Calculated properties

Task: estimate the PBE surface energies in the Wulff construction result for AuMg (B2) for Mg richness = 0.95.
Answer: share of {100} facets 17.5 %

Q: What does VASP (PBEsol) give for AuGa2 (C1) at Ga richness 0.8?
A: The share of {100} facets is 0.388 %, the spread of the work function is 72 meV and the mean surface stress is 1.41 N/m.

Task: estimate the VASP (PBEsol) result for L1_2 Al3Ti at Ti richness 0.2.
Answer: share of {100} facets 21.4 %, share of the leading facets 70.9 %, mean work function 4.17 eV and mean surface stress 2.15 N/m

Q: What does VASP (PBEsol) give for AuIn2 (C1) for In richness = 0.25?
A: The share of {100} facets is 6.60 %, the share of the leading facets is 71.2 %, the spread of the work function is 90 meV and the mean surface stress is 1.19 N/m.